Calculated properties

r2SCAN predicts that a (001) film of CoAl (about 12 Å thick (on the ordered crystal's own axes)) has a density of states within about 0.2 eV of the Fermi level of 0.520 states/eV per atom, a spin polarisation near the Fermi level of -19.12 % and a largest spin moment on one atom of 1.452 μB.
WC gives Pt3Pd2 in C2/m a density of states within about 0.2 eV of the Fermi level of 1.826 states/eV per atom.